Within r2SCAN meta-GGA, Sn6InCu3Au2 in No. 148 is found to have a lattice constant a of 7.519 Å and a c lattice constant of 15.87 Å.
Within r2SCAN+D3(BJ), a sheet of Sn3TeSe8 in R-3m (1 layer) is found to have a mean NN distance of 2.723 Å, an out-of-plane distance between the outermost atoms of 3.218 Å and a lattice constant a of 7.696 Å.